Calculations on Au on the Si site in 3C-carborundum (3C polytype, charge +1, spin 1, about C1 symmetry) with r2SCAN on HSE06 geometries (remark: the ground state is unsure) yield a net spin on all the Au atoms of 0.36 electrons, a net spin on all the C atoms of 1.48 electrons and a net spin on all the Si atoms of 0.15 electrons.